Relaxed structures from a DFT study of these cases:
- H2 adsorbed on methylated amorphous SiO2 (a model of SiOCH), with 2.8 Si-CH3 and 1.4 OH per nm², carrying the product of O-H* + WCl5 → O-WCl4* + HCl
- the reaction WCl4* + H2 → WHCl3* + HCl on methylated amorphous SiO2 (a model of SiOCH), with 2.8 Si-CH3 and 1.4 OH per nm², carrying the product of O-H* + WCl5 → O-WCl4* + HCl

They can include metastable forms and reference structures, such as a clean host or a free molecule. Learned potentials proposed many of the starting structures, and made any amorphous part.

A slab (C4Cl4H19O56Si29W, net moment 1 μB), relaxed in r2SCAN+rVV10 with the first 34 atoms held:
113
Lattice="12.0481 0 0 -0.1842 12.0409 0 0 0 27.5" pbc="T T F"
H 6.495 8.504 6
H 1.397 2.37 6.221
H 5.891 4.253 6.189
H 11.44 11.547 6.236
O 0.269 11.59 6.618
O 0.771 2.226 6.933
O 8.161 3.645 7.092
H 10.634 4.226 7.212
Si 6.606 3.958 7.436
Si 6.571 8.685 7.449
Si 0.771 0.764 7.654
O 7.192 10.182 7.744
H 2.94 4.14 7.884
Si 9.444 3.98 8.027
O 5.941 2.668 8.148
O 7.549 7.546 8.092
O 5.076 8.57 8.086
O 2.237 0.405 8.21
O 6.488 5.182 8.481
O 9.145 0.083 8.704
O 11.695 0.874 8.784
O 9.067 5.368 8.81
O 3.884 10.753 8.875
O 9.703 2.679 8.951
Si 7.654 6.183 8.968
Si 7.948 10.878 9
Si 3.326 0.06 9.346
Si 10.2 1.178 9.301
Si 4.285 9.267 9.312
O 8.806 9.659 9.647
O 2.968 8.441 9.835
O 6.863 11.426 10.101
O 5.329 9.28 10.562
O 2.308 11.819 10.685
Si 3.017 4.298 9.329
O 3.018 5.893 9.463
O 4.472 1.163 9.661
Si 5.365 2.514 9.667
O 4.385 3.745 9.991
O 1.804 3.594 10.146
O 7.31 6.462 10.517
Si 2.852 7.022 10.577
O 6.54 2.622 10.799
O 10.33 1.095 10.906
Si 9.202 9.479 11.213
O 1.407 6.785 11.277
O 11.732 3.272 11.543
O 10.68 10.029 11.481
O 4.138 7.03 11.579
Si 1.307 3.317 11.665
O 9.019 7.968 11.721
Si 7.092 11.467 11.715
Si 10.468 2.353 11.914
O 9.036 3.16 11.869
Si 4.968 8.4 11.918
Si 7.572 2.413 12.031
Si 7.675 7.089 11.956
Si 2.008 0.289 12.136
O 7.938 0.848 12.064
O 8.183 10.358 12.097
O 1.96 1.924 12.213
O 0.316 11.826 12.346
O 6.41 7.966 12.516
O 1.702 4.575 12.636
Si 1.161 6.121 12.744
O 5.865 11.265 12.743
Si 11.437 10.596 12.788
O 3.974 9.248 12.864
O 8.001 5.963 13.041
O 11.701 6.112 13.34
O 0.248 9.347 13.318
O 2.739 11.612 13.261
O 10.76 1.832 13.413
O 7.047 2.766 13.522
H 9.192 3.896 13.726
O 1.934 7.176 13.722
O 10.387 11.252 13.874
Si 3.351 10.272 13.961
Si 10.246 0.702 14.427
Si 1.132 8.465 14.362
Si 5.957 11.248 14.412
O 9.139 4.256 14.621
Si 8.498 5.765 14.585
H 7.054 9.126 14.736
H 8.278 10.384 14.735
O 8.735 1.027 14.826
O 6.193 0.737 14.913
Si 7.325 1.889 14.906
Si 11.312 6.442 14.931
O 2.262 9.491 14.878
O 4.53 10.703 14.948
O 9.724 6.78 14.954
C 7.271 10.144 15.064
O 0.078 7.803 15.388
H 6.228 5.482 15.456
H 11.414 4.122 15.739
C 7.106 6.062 15.741
H 6.835 7.119 15.711
O 11.129 0.874 15.826
H 0.899 4.983 15.982
C 11.858 5.074 16.024
H 7.243 10.164 16.157
C 7.178 2.785 16.491
H 6.246 3.348 16.536
H 8.014 3.447 16.696
H 7.367 5.82 16.772
H 11.59 5.277 17.063
Cl 11.408 10.271 17.197
H 7.141 2.027 17.278
W 11.096 0.454 17.586
Cl 10.548 2.601 18.28
Cl 8.978 11.802 18.527
Cl 0.962 0.628 18.763

A slab (C4Cl4H21O56Si29W, net moment 1 μB), relaxed in r2SCAN+rVV10 with the first 34 atoms held:
115
Lattice="12.0481 0 0 -0.1842 12.0409 0 0 0 27.5" pbc="T T F"
H 6.495 8.504 6
H 1.397 2.37 6.221
H 5.891 4.253 6.189
H 11.44 11.547 6.236
O 0.269 11.59 6.618
O 0.771 2.226 6.933
O 8.161 3.645 7.092
H 10.634 4.226 7.212
Si 6.606 3.958 7.436
Si 6.571 8.685 7.449
Si 0.771 0.764 7.654
O 7.192 10.182 7.744
H 2.94 4.14 7.884
Si 9.444 3.98 8.027
O 5.941 2.668 8.148
O 7.549 7.546 8.092
O 5.076 8.57 8.086
O 2.237 0.405 8.21
O 6.488 5.182 8.481
O 9.145 0.083 8.704
O 11.695 0.874 8.784
O 9.067 5.368 8.81
O 3.884 10.753 8.875
O 9.703 2.679 8.951
Si 7.654 6.183 8.968
Si 7.948 10.878 9
Si 3.326 0.06 9.346
Si 10.2 1.178 9.301
Si 4.285 9.267 9.312
O 8.806 9.659 9.647
O 2.968 8.441 9.835
O 6.863 11.426 10.101
O 5.329 9.28 10.562
O 2.308 11.819 10.685
Si 3.019 4.299 9.329
O 3.016 5.892 9.467
O 4.472 1.164 9.661
Si 5.365 2.514 9.668
O 4.387 3.747 9.99
O 1.807 3.589 10.143
O 7.307 6.462 10.516
Si 2.851 7.023 10.58
O 6.534 2.617 10.808
O 10.329 1.095 10.904
Si 9.201 9.477 11.213
O 1.406 6.787 11.28
O 11.73 3.278 11.532
O 10.679 10.025 11.487
O 4.136 7.033 11.582
Si 1.306 3.315 11.661
O 9.016 7.966 11.72
Si 7.093 11.468 11.716
Si 10.464 2.36 11.901
O 9.032 3.165 11.859
Si 4.967 8.403 11.921
Si 7.573 2.411 12.035
Si 7.67 7.089 11.955
Si 2.008 0.287 12.137
O 7.944 0.847 12.066
O 8.182 10.357 12.097
O 1.954 1.922 12.212
O 0.316 11.822 12.345
O 6.409 7.969 12.516
O 1.7 4.572 12.633
Si 1.16 6.116 12.746
O 5.867 11.271 12.746
Si 11.442 10.59 12.79
O 3.978 9.253 12.868
O 7.992 5.96 13.036
O 11.699 6.105 13.341
O 0.253 9.342 13.322
O 2.737 11.609 13.262
O 10.754 1.836 13.397
O 7.067 2.758 13.535
H 9.194 3.901 13.721
O 1.933 7.167 13.728
O 10.4 11.249 13.886
Si 3.351 10.274 13.968
Si 10.263 0.705 14.418
Si 1.136 8.458 14.367
Si 5.961 11.247 14.415
O 9.144 4.262 14.615
Si 8.493 5.766 14.579
H 7.054 9.12 14.737
H 8.278 10.378 14.725
O 6.217 0.732 14.926
O 8.764 1.024 14.85
Si 7.35 1.882 14.92
Si 11.303 6.441 14.928
O 9.716 6.789 14.943
O 2.268 9.48 14.881
O 4.532 10.709 14.952
C 7.274 10.138 15.06
O 0.074 7.798 15.387
H 6.226 5.472 15.453
H 11.413 4.115 15.717
C 7.103 6.053 15.74
H 6.827 7.109 15.717
O 11.208 0.925 15.771
C 11.821 5.073 16.036
H 0.863 5 16.059
H 7.252 10.163 16.153
C 7.225 2.772 16.512
H 6.305 3.353 16.576
H 8.075 3.417 16.712
H 7.366 5.805 16.769
Cl 2.109 0.378 16.88
H 11.489 5.259 17.06
H 7.183 2.005 17.289
Cl 11.684 10.237 17.26
W 11.901 0.486 17.356
Cl 0.279 2.504 18.377
Cl 10.001 0.356 18.664
H 0.964 11.844 19.397
H 0.281 11.89 19.706

A slab (C4Cl4H21O56Si29W, net moment 1 μB), relaxed in r2SCAN+rVV10 with the first 34 atoms held:
115
Lattice="12.0481 0 0 -0.1842 12.0409 0 0 0 27.5" pbc="T T F"
H 6.495 8.504 6
H 1.397 2.37 6.221
H 5.891 4.253 6.189
H 11.44 11.547 6.236
O 0.269 11.59 6.618
O 0.771 2.226 6.933
O 8.161 3.645 7.092
H 10.634 4.226 7.212
Si 6.606 3.958 7.436
Si 6.571 8.685 7.449
Si 0.771 0.764 7.654
O 7.192 10.182 7.744
H 2.94 4.14 7.884
Si 9.444 3.98 8.027
O 5.941 2.668 8.148
O 7.549 7.546 8.092
O 5.076 8.57 8.086
O 2.237 0.405 8.21
O 6.488 5.182 8.481
O 9.145 0.083 8.704
O 11.695 0.874 8.784
O 9.067 5.368 8.81
O 3.884 10.753 8.875
O 9.703 2.679 8.951
Si 7.654 6.183 8.968
Si 7.948 10.878 9
Si 3.326 0.06 9.346
Si 10.2 1.178 9.301
Si 4.285 9.267 9.312
O 8.806 9.659 9.647
O 2.968 8.441 9.835
O 6.863 11.426 10.101
O 5.329 9.28 10.562
O 2.308 11.819 10.685
Si 3.015 4.299 9.331
O 3.007 5.893 9.472
O 4.472 1.165 9.661
Si 5.364 2.515 9.669
O 4.385 3.748 9.989
O 1.805 3.591 10.148
O 7.312 6.462 10.518
Si 2.85 7.025 10.585
O 6.532 2.622 10.811
O 10.329 1.093 10.903
Si 9.208 9.479 11.21
O 1.41 6.794 11.298
O 11.73 3.276 11.539
O 10.691 10.022 11.472
O 4.14 7.033 11.582
Si 1.306 3.316 11.667
O 9.022 7.969 11.719
Si 7.096 11.466 11.715
Si 10.465 2.356 11.904
O 9.034 3.164 11.858
Si 4.97 8.403 11.922
Si 7.575 2.413 12.036
Si 7.677 7.092 11.955
Si 2.015 0.29 12.138
O 7.94 0.848 12.064
O 8.193 10.361 12.095
O 1.958 1.924 12.214
O 0.324 11.82 12.349
O 6.413 7.969 12.515
O 1.699 4.573 12.64
O 5.874 11.259 12.747
Si 1.166 6.119 12.761
Si 11.449 10.585 12.778
O 3.978 9.247 12.873
O 8.006 5.967 13.041
O 0.262 9.334 13.306
O 2.756 11.612 13.25
O 10.753 1.824 13.396
O 11.709 6.114 13.369
O 7.079 2.76 13.54
H 9.2 3.899 13.726
O 1.941 7.166 13.748
O 10.4 11.23 13.872
Si 3.358 10.28 13.967
Si 10.272 0.688 14.418
Si 1.142 8.466 14.365
Si 5.968 11.242 14.417
O 9.17 4.272 14.616
Si 8.506 5.77 14.583
H 8.283 10.365 14.713
O 8.769 1.008 14.842
H 7.052 9.113 14.757
O 6.22 0.729 14.921
Si 7.361 1.872 14.919
O 2.264 9.499 14.881
Si 11.311 6.463 14.952
O 9.721 6.798 14.963
O 4.54 10.703 14.954
C 7.281 10.135 15.064
H 6.24 5.45 15.45
O 0.074 7.833 15.4
C 7.108 6.044 15.739
H 6.818 7.096 15.711
O 11.221 0.884 15.755
H 11.423 4.145 15.752
H 0.877 5.027 16.086
C 11.835 5.101 16.072
H 7.274 10.175 16.157
Cl 2.09 0.873 16.376
C 7.243 2.762 16.511
H 6.32 3.337 16.581
H 8.09 3.413 16.703
H 7.37 5.802 16.77
H 11.508 5.295 17.095
W -0.005 0.512 17.317
H 7.212 1.995 17.289
Cl 0.43 10.46 17.835
Cl 9.988 0.127 18.346
Cl 0.408 2.148 18.807
H 11.485 11.554 21.087
H 0.023 11.188 21.359

A slab (C4Cl4H19O56Si29W, net moment 1 μB), relaxed in r2SCAN+rVV10 with the first 34 atoms held:
113
Lattice="12.0481 0 0 -0.1842 12.0409 0 0 0 27.5" pbc="T T F"
H 6.495 8.504 6
H 1.397 2.37 6.221
H 5.891 4.253 6.189
H 11.44 11.547 6.236
O 0.269 11.59 6.618
O 0.771 2.226 6.933
O 8.161 3.645 7.092
H 10.634 4.226 7.212
Si 6.606 3.958 7.436
Si 6.571 8.685 7.449
Si 0.771 0.764 7.654
O 7.192 10.182 7.744
H 2.94 4.14 7.884
Si 9.444 3.98 8.027
O 5.941 2.668 8.148
O 7.549 7.546 8.092
O 5.076 8.57 8.086
O 2.237 0.405 8.21
O 6.488 5.182 8.481
O 9.145 0.083 8.704
O 11.695 0.874 8.784
O 9.067 5.368 8.81
O 3.884 10.753 8.875
O 9.703 2.679 8.951
Si 7.654 6.183 8.968
Si 7.948 10.878 9
Si 3.326 0.06 9.346
Si 10.2 1.178 9.301
Si 4.285 9.267 9.312
O 8.806 9.659 9.647
O 2.968 8.441 9.835
O 6.863 11.426 10.101
O 5.329 9.28 10.562
O 2.308 11.819 10.685
Si 3.017 4.298 9.329
O 3.018 5.893 9.463
O 4.472 1.163 9.661
Si 5.365 2.514 9.667
O 4.384 3.745 9.991
O 1.804 3.593 10.146
O 7.31 6.462 10.517
Si 2.852 7.022 10.577
O 6.54 2.623 10.8
O 10.33 1.096 10.906
Si 9.202 9.478 11.212
O 1.407 6.785 11.277
O 11.732 3.273 11.545
O 10.682 10.027 11.479
O 4.138 7.03 11.579
Si 1.308 3.317 11.665
O 9.018 7.967 11.721
Si 7.092 11.467 11.715
Si 10.469 2.352 11.916
O 9.037 3.159 11.872
Si 4.968 8.401 11.919
Si 7.572 2.412 12.031
Si 7.674 7.089 11.957
Si 2.009 0.289 12.136
O 7.939 0.848 12.062
O 8.184 10.358 12.096
O 1.96 1.924 12.213
O 0.317 11.824 12.345
O 6.41 7.968 12.516
O 1.704 4.574 12.636
Si 1.163 6.12 12.744
O 5.866 11.266 12.744
Si 11.438 10.593 12.785
O 3.974 9.249 12.863
O 7.998 5.963 13.041
O 11.703 6.111 13.34
O 0.251 9.344 13.316
O 2.739 11.613 13.262
O 10.763 1.829 13.414
O 7.048 2.764 13.523
H 9.192 3.899 13.721
O 1.937 7.175 13.723
O 10.389 11.248 13.872
Si 3.351 10.272 13.961
Si 10.248 0.697 14.426
Si 1.134 8.464 14.361
Si 5.957 11.249 14.413
O 9.142 4.257 14.617
Si 8.499 5.765 14.584
H 7.046 9.124 14.744
H 8.276 10.376 14.727
O 8.736 1.02 14.819
O 6.194 0.737 14.917
Si 7.329 1.887 14.906
Si 11.312 6.443 14.93
O 2.261 9.493 14.879
O 4.53 10.703 14.949
O 9.724 6.782 14.951
C 7.27 10.143 15.064
O 0.08 7.803 15.386
H 6.229 5.487 15.46
H 11.419 4.122 15.736
C 7.111 6.06 15.747
H 6.845 7.118 15.726
O 11.125 0.866 15.828
H 0.894 4.992 16
C 11.853 5.076 16.028
H 7.25 10.17 16.157
C 7.2 2.781 16.495
H 6.281 3.366 16.545
H 8.051 3.423 16.701
H 7.375 5.808 16.774
H 11.57 5.276 17.063
Cl 11.278 10.227 17.168
H 7.147 2.02 17.277
W 11.081 0.427 17.584
Cl 10.645 2.589 18.31
Cl 8.935 11.86 18.532
Cl 0.963 0.49 18.745

A slab (C4Cl4H19O56Si29W, net moment 1 μB), relaxed in r2SCAN+rVV10 with the first 34 atoms held:
113
Lattice="12.0481 0 0 -0.1842 12.0409 0 0 0 27.5" pbc="T T F"
H 6.495 8.504 6
H 1.397 2.37 6.221
H 5.891 4.253 6.189
H 11.44 11.547 6.236
O 0.269 11.59 6.618
O 0.771 2.226 6.933
O 8.161 3.645 7.092
H 10.634 4.226 7.212
Si 6.606 3.958 7.436
Si 6.571 8.685 7.449
Si 0.771 0.764 7.654
O 7.192 10.182 7.744
H 2.94 4.14 7.884
Si 9.444 3.98 8.027
O 5.941 2.668 8.148
O 7.549 7.546 8.092
O 5.076 8.57 8.086
O 2.237 0.405 8.21
O 6.488 5.182 8.481
O 9.145 0.083 8.704
O 11.695 0.874 8.784
O 9.067 5.368 8.81
O 3.884 10.753 8.875
O 9.703 2.679 8.951
Si 7.654 6.183 8.968
Si 7.948 10.878 9
Si 3.326 0.06 9.346
Si 10.2 1.178 9.301
Si 4.285 9.267 9.312
O 8.806 9.659 9.647
O 2.968 8.441 9.835
O 6.863 11.426 10.101
O 5.329 9.28 10.562
O 2.308 11.819 10.685
Si 3.017 4.299 9.331
O 3.011 5.893 9.471
O 4.472 1.164 9.661
Si 5.366 2.514 9.67
O 4.386 3.747 9.99
O 1.805 3.594 10.148
O 7.308 6.461 10.517
Si 2.848 7.024 10.583
O 6.534 2.618 10.813
O 10.33 1.093 10.904
Si 9.202 9.475 11.211
O 1.406 6.793 11.292
O 11.729 3.275 11.54
O 10.685 10.019 11.469
O 4.135 7.034 11.584
Si 1.304 3.32 11.666
O 9.018 7.964 11.719
Si 7.095 11.466 11.715
Si 10.467 2.351 11.911
O 9.036 3.16 11.864
Si 4.967 8.403 11.92
Si 7.577 2.408 12.039
Si 7.672 7.088 11.955
Si 2.007 0.294 12.133
O 7.945 0.844 12.068
O 8.184 10.354 12.095
O 1.957 1.927 12.213
O 0.315 11.827 12.335
O 6.409 7.967 12.515
O 1.695 4.577 12.64
O 5.866 11.269 12.743
Si 1.16 6.123 12.759
Si 11.444 10.589 12.771
O 3.976 9.255 12.866
O 7.995 5.962 13.04
O 0.271 9.346 13.295
O 2.734 11.619 13.262
O 10.759 1.824 13.405
O 11.702 6.121 13.362
O 7.079 2.752 13.543
H 9.205 3.905 13.735
O 1.937 7.173 13.741
O 10.394 11.234 13.86
Si 3.352 10.281 13.96
Si 10.282 0.684 14.429
Si 1.136 8.472 14.36
Si 5.965 11.24 14.412
O 9.156 4.275 14.626
Si 8.497 5.776 14.584
H 7.042 9.103 14.695
H 8.273 10.355 14.732
O 6.234 0.722 14.929
O 8.782 1.015 14.862
Si 7.368 1.87 14.922
Si 11.301 6.474 14.946
O 9.711 6.808 14.948
O 2.263 9.501 14.879
O 4.528 10.718 14.949
C 7.263 10.112 15.047
O 0.065 7.843 15.389
H 6.23 5.472 15.456
C 7.104 6.056 15.744
H 6.825 7.112 15.721
O 11.248 0.865 15.766
H 11.428 4.155 15.751
H 0.869 5.053 16.086
C 11.826 5.118 16.066
H 7.231 10.111 16.139
C 7.238 2.767 16.512
H 6.322 3.354 16.568
H 8.09 3.411 16.711
H 7.368 5.81 16.772
H 11.497 5.307 17.09
Cl 10.242 10.435 17.23
H 7.185 2.004 17.293
W 11.711 0.322 17.432
Cl 0.993 2.181 17.793
Cl 1.283 11.058 17.755
Cl 10.444 0.924 19.194

A slab (C4Cl4H19O56Si29W, net moment 1 μB), relaxed in r2SCAN+rVV10 with the first 34 atoms held:
113
Lattice="12.0481 0 0 -0.1842 12.0409 0 0 0 27.5" pbc="T T F"
H 6.495 8.504 6
H 1.397 2.37 6.221
H 5.891 4.253 6.189
H 11.44 11.547 6.236
O 0.269 11.59 6.618
O 0.771 2.226 6.933
O 8.161 3.645 7.092
H 10.634 4.226 7.212
Si 6.606 3.958 7.436
Si 6.571 8.685 7.449
Si 0.771 0.764 7.654
O 7.192 10.182 7.744
H 2.94 4.14 7.884
Si 9.444 3.98 8.027
O 5.941 2.668 8.148
O 7.549 7.546 8.092
O 5.076 8.57 8.086
O 2.237 0.405 8.21
O 6.488 5.182 8.481
O 9.145 0.083 8.704
O 11.695 0.874 8.784
O 9.067 5.368 8.81
O 3.884 10.753 8.875
O 9.703 2.679 8.951
Si 7.654 6.183 8.968
Si 7.948 10.878 9
Si 3.326 0.06 9.346
Si 10.2 1.178 9.301
Si 4.285 9.267 9.312
O 8.806 9.659 9.647
O 2.968 8.441 9.835
O 6.863 11.426 10.101
O 5.329 9.28 10.562
O 2.308 11.819 10.685
Si 3.016 4.299 9.331
O 3.007 5.893 9.472
O 4.472 1.165 9.661
Si 5.365 2.515 9.669
O 4.386 3.748 9.989
O 1.805 3.591 10.148
O 7.312 6.462 10.518
Si 2.85 7.025 10.585
O 6.532 2.622 10.812
O 10.329 1.093 10.903
Si 9.208 9.479 11.21
O 1.41 6.794 11.298
O 11.73 3.276 11.538
O 10.691 10.021 11.471
O 4.14 7.033 11.582
Si 1.306 3.316 11.666
O 9.022 7.968 11.719
Si 7.097 11.466 11.715
Si 10.465 2.355 11.904
O 9.034 3.163 11.858
Si 4.97 8.404 11.922
Si 7.575 2.412 12.037
Si 7.676 7.092 11.955
Si 2.015 0.29 12.138
O 7.941 0.848 12.065
O 8.193 10.361 12.094
O 1.959 1.924 12.213
O 0.325 11.82 12.348
O 6.413 7.97 12.515
O 1.698 4.573 12.64
O 5.874 11.259 12.747
Si 1.166 6.118 12.762
Si 11.45 10.584 12.777
O 3.977 9.247 12.872
O 8.005 5.967 13.041
O 0.264 9.333 13.302
O 2.756 11.612 13.251
O 10.754 1.823 13.395
O 11.709 6.113 13.37
O 7.081 2.759 13.542
H 9.202 3.899 13.723
O 1.941 7.166 13.749
O 10.402 11.228 13.872
Si 3.358 10.28 13.967
Si 10.275 0.686 14.418
Si 1.142 8.466 14.364
Si 5.969 11.24 14.417
O 9.173 4.273 14.614
Si 8.506 5.769 14.582
H 8.283 10.362 14.712
O 8.772 1.007 14.844
H 7.052 9.111 14.755
O 6.223 0.727 14.922
Si 7.363 1.87 14.92
O 2.263 9.5 14.881
Si 11.31 6.464 14.952
O 9.72 6.799 14.962
O 4.541 10.702 14.954
C 7.282 10.132 15.063
H 6.242 5.443 15.447
O 0.072 7.835 15.398
C 7.109 6.037 15.739
H 6.817 7.09 15.717
O 11.227 0.88 15.753
H 11.415 4.15 15.765
H 0.875 5.029 16.086
C 11.833 5.107 16.076
H 7.274 10.172 16.156
Cl 2.095 0.838 16.386
C 7.247 2.758 16.513
H 6.319 3.325 16.59
H 8.091 3.415 16.701
H 7.371 5.792 16.768
H 11.511 5.309 17.1
W -0.007 0.513 17.321
H 7.228 1.989 17.29
Cl 0.401 10.458 17.862
Cl 9.981 0.163 18.35
Cl 0.421 2.161 18.794

A slab (C4Cl3H20O56Si29W, net moment 1 μB), relaxed in r2SCAN+rVV10 with the first 34 atoms held:
113
Lattice="12.0481 0 0 -0.1842 12.0409 0 0 0 27.5" pbc="T T F"
H 6.495 8.504 6
H 1.397 2.37 6.221
H 5.891 4.253 6.189
H 11.44 11.547 6.236
O 0.269 11.59 6.618
O 0.771 2.226 6.933
O 8.161 3.645 7.092
H 10.634 4.226 7.212
Si 6.606 3.958 7.436
Si 6.571 8.685 7.449
Si 0.771 0.764 7.654
O 7.192 10.182 7.744
H 2.94 4.14 7.884
Si 9.444 3.98 8.027
O 5.941 2.668 8.148
O 7.549 7.546 8.092
O 5.076 8.57 8.086
O 2.237 0.405 8.21
O 6.488 5.182 8.481
O 9.145 0.083 8.704
O 11.695 0.874 8.784
O 9.067 5.368 8.81
O 3.884 10.753 8.875
O 9.703 2.679 8.951
Si 7.654 6.183 8.968
Si 7.948 10.878 9
Si 3.326 0.06 9.346
Si 10.2 1.178 9.301
Si 4.285 9.267 9.312
O 8.806 9.659 9.647
O 2.968 8.441 9.835
O 6.863 11.426 10.101
O 5.329 9.28 10.562
O 2.308 11.819 10.685
Si 3.017 4.299 9.33
O 3.014 5.893 9.469
O 4.472 1.164 9.662
Si 5.366 2.514 9.669
O 4.386 3.745 9.991
O 1.805 3.595 10.149
O 7.307 6.463 10.516
Si 2.85 7.024 10.581
O 6.537 2.619 10.808
O 10.327 1.091 10.905
Si 9.201 9.477 11.212
O 1.406 6.792 11.286
O 11.728 3.268 11.539
O 10.681 10.024 11.476
O 4.136 7.032 11.583
Si 1.303 3.318 11.666
O 9.017 7.966 11.721
Si 7.093 11.466 11.715
Si 10.466 2.347 11.914
O 9.036 3.158 11.869
Si 4.967 8.403 11.919
Si 7.575 2.409 12.037
Si 7.671 7.089 11.954
Si 2.007 0.292 12.134
O 7.941 0.845 12.068
O 8.183 10.355 12.096
O 1.959 1.927 12.216
O 0.311 11.834 12.335
O 6.409 7.968 12.516
O 1.683 4.576 12.642
Si 1.15 6.123 12.75
O 5.865 11.266 12.742
Si 11.443 10.596 12.776
O 3.975 9.254 12.862
O 7.993 5.96 13.036
O 11.686 6.133 13.341
O 0.275 9.355 13.294
O 2.73 11.613 13.264
O 10.762 1.824 13.41
O 7.068 2.759 13.535
H 9.196 3.903 13.729
O 1.925 7.165 13.74
O 10.395 11.238 13.873
Si 3.352 10.276 13.961
Si 10.271 0.69 14.435
Si 1.134 8.47 14.356
Si 5.961 11.244 14.41
O 9.151 4.271 14.621
Si 8.49 5.77 14.581
H 7.052 9.114 14.718
H 8.275 10.373 14.725
O 6.222 0.727 14.921
O 8.768 1.025 14.853
Si 7.352 1.881 14.918
Si 11.293 6.477 14.928
O 9.702 6.805 14.948
O 2.272 9.481 14.876
O 4.531 10.71 14.947
C 7.269 10.129 15.053
O 0.05 7.849 15.379
H 6.223 5.462 15.45
H 11.433 4.155 15.692
C 7.093 6.054 15.735
H 6.807 7.107 15.699
O 11.194 0.832 15.798
H 0.882 5.051 16.02
C 11.839 5.11 16.023
H 7.238 10.142 16.146
C 7.196 2.783 16.499
H 6.26 3.341 16.539
H 8.027 3.451 16.702
H 7.354 5.819 16.767
H 11.526 5.27 17.057
Cl 1.421 11.513 17.187
H 7.16 2.029 17.289
W 12.011 1.058 17.388
Cl 1.564 2.593 17.882
Cl 10.443 2.408 18.402
H 11.283 12.026 18.554

A slab (C4Cl3H20O56Si29W, net moment 1 μB), relaxed in r2SCAN+rVV10 with the first 34 atoms held:
113
Lattice="12.0481 0 0 -0.1842 12.0409 0 0 0 27.5" pbc="T T F"
H 6.495 8.504 6
H 1.397 2.37 6.221
H 5.891 4.253 6.189
H 11.44 11.547 6.236
O 0.269 11.59 6.618
O 0.771 2.226 6.933
O 8.161 3.645 7.092
H 10.634 4.226 7.212
Si 6.606 3.958 7.436
Si 6.571 8.685 7.449
Si 0.771 0.764 7.654
O 7.192 10.182 7.744
H 2.94 4.14 7.884
Si 9.444 3.98 8.027
O 5.941 2.668 8.148
O 7.549 7.546 8.092
O 5.076 8.57 8.086
O 2.237 0.405 8.21
O 6.488 5.182 8.481
O 9.145 0.083 8.704
O 11.695 0.874 8.784
O 9.067 5.368 8.81
O 3.884 10.753 8.875
O 9.703 2.679 8.951
Si 7.654 6.183 8.968
Si 7.948 10.878 9
Si 3.326 0.06 9.346
Si 10.2 1.178 9.301
Si 4.285 9.267 9.312
O 8.806 9.659 9.647
O 2.968 8.441 9.835
O 6.863 11.426 10.101
O 5.329 9.28 10.562
O 2.308 11.819 10.685
Si 3.016 4.299 9.331
O 3.012 5.893 9.469
O 4.472 1.164 9.662
Si 5.366 2.514 9.669
O 4.385 3.746 9.99
O 1.804 3.596 10.149
O 7.309 6.462 10.517
Si 2.851 7.024 10.582
O 6.538 2.623 10.807
O 10.328 1.092 10.904
Si 9.204 9.476 11.21
O 1.41 6.794 11.292
O 11.729 3.271 11.542
O 10.687 10.02 11.466
O 4.139 7.032 11.582
Si 1.304 3.319 11.667
O 9.018 7.966 11.721
Si 7.094 11.464 11.715
Si 10.469 2.346 11.915
O 9.038 3.156 11.873
Si 4.968 8.403 11.92
Si 7.574 2.411 12.038
Si 7.673 7.089 11.956
Si 2.009 0.293 12.134
O 7.937 0.846 12.066
O 8.19 10.358 12.095
O 1.96 1.927 12.213
O 0.317 11.827 12.335
O 6.41 7.969 12.516
O 1.691 4.576 12.642
O 5.869 11.257 12.745
Si 1.16 6.124 12.756
Si 11.447 10.588 12.768
O 3.971 9.25 12.865
O 7.997 5.962 13.04
O 0.275 9.344 13.286
O 2.738 11.618 13.262
O 10.771 1.814 13.407
O 11.699 6.13 13.353
O 7.065 2.76 13.536
H 9.2 3.899 13.726
O 1.936 7.17 13.745
O 10.397 11.227 13.864
Si 3.353 10.279 13.96
Si 10.272 0.678 14.426
Si 1.137 8.472 14.355
Si 5.966 11.239 14.414
O 9.166 4.27 14.617
Si 8.5 5.768 14.583
H 7.052 9.109 14.736
H 8.278 10.366 14.73
O 8.767 1.021 14.829
O 6.219 0.725 14.919
Si 7.353 1.874 14.915
Si 11.303 6.476 14.939
O 2.259 9.503 14.881
O 4.532 10.706 14.948
O 9.712 6.802 14.953
C 7.272 10.126 15.062
O 0.058 7.852 15.383
H 6.237 5.444 15.459
H 11.457 4.154 15.704
C 7.104 6.042 15.741
H 6.811 7.093 15.708
O 11.204 0.819 15.79
C 11.845 5.114 16.043
H 0.888 5.058 16.063
H 7.249 10.151 16.154
C 7.221 2.766 16.505
H 6.279 3.31 16.574
H 8.045 3.446 16.693
H 7.371 5.808 16.772
H 11.51 5.274 17.07
H 7.22 2.003 17.287
W 11.283 1.088 17.578
Cl 1.3 2.087 17.67
Cl 9.258 11.852 18.127
H -0.142 11.899 18.377
Cl 10.406 2.803 18.775
